First-principles data

formula & system & theory & remark & Fermi energy relative to the Si VBM at which charge states 0 and -1 are equally stable [eV] \\
\hline
a regular Si-Si bond with added Cl near the interface of SiO2 on Si(001) (model 2) & 1.9 Å into the Si from interface 1 & TASK & one site in one model; one charge is only metastable; the passivant doesn't stay bonded at the defect; a lower state of another sort isn't counted; the same calculation in HSE06 missed its lab check & -0.29 \\